DFT results

Crystal, Space group, Case, Theory, Remark, Result
Si2Ge2N4SO, Cm, 1 + 1 superlattice, SevenNet-l3i5 (machine-learned potential), -, formation enthalpy -0.75 eV atom⁻¹
Ir3Co, #139, -, r2SCAN, doubtful: it includes the strain energy of another functional's geometry, formation enthalpy 0.01 eV atom⁻¹
TaTiW2, #123, superlattice with a 1 + 1 repeat, r2SCAN+SOC, -, average volume per atom 16.3 Å³/atom
Ta4MnP, #124, -, HSE06, -, calculated bandgap energy 0.00 eV
Sr2Ag4ZnGe3, #115, -, PBEsol, -, formation enthalpy -0.31 eV atom⁻¹
ZrPt2Ga, #194, -, PBEsol, -, DOS near E_F (about ±0.4 eV) 0.434 states/eV per atom
Mg2CoRhGa3, #10, superlattice with a 2 + 2 repeat, PET-OMat-S (machine-learned potential), -, average volume per atom 16.4 Å³/atom
FeWP2, #194, -, WC, doubtful: it includes the strain energy of another functional's geometry, formation enthalpy -0.52 eV atom⁻¹